| Formula | Space group | Functional | Result |
|---|---|---|---|
| Ca8 Ir1 Mg2 | C2/m, No. 12 | r²SCAN | N_3d(EF) of Ca in states/(eV·Ca atom) 0.75; N_5d(EF) of Ir in states/(eV·Ir atom) 0.17 |
| Ba3 Ga3 Zn2 | C2/m, No. 12 | r²SCAN | free-carrier plasma energy without interband screening 3.03 eV; minimum unscreened ħω_p over polarizations 1.96 eV; lowest bulk plasmon energy 9.77 eV; −ε1/ε2 at 633 nm 0.54; αs (opaque sample) 42 %; light transmittance τv of a 10 nm layer 40 % |